Within ωB97X-D3(BJ), gaseous C2HCl3⁻ (doublet, anion of: trichloroethylene) is found to have a Hirshfeld q$_{min}$(Cl) of -0.56 e, a maximum Hirshfeld partial charge among the Cl atoms of -0.08 e, a net charge on the CH group from Hirshfeld population analysis of -0.09 e, a net Hirshfeld charge on the carbon atom carrying no hydrogen atoms of -0.14 e, a lowest integrated spin density on a single Cl atom (Hirshfeld partitioning) of 0.04 and a maximum Hirshfeld spin population on a single Cl atom of 0.35.
Within ωB97X-D3(BJ), gaseous C2Cl4⁻ (doublet, anion of: tetrachloroethylene) is found to have a Hirshfeld q$_{min}$(Cl) of -0.50 e, a maximum Hirshfeld partial charge among the Cl atoms of -0.06 e, a Hirshfeld q$_{min}$(C) of -0.16 e, a maximum Hirshfeld partial charge among the C atoms of -0.12 e, a lowest integrated spin density on a single Cl atom (Hirshfeld partitioning) of 0.00 and a maximum Hirshfeld spin population on a single Cl atom of 0.38.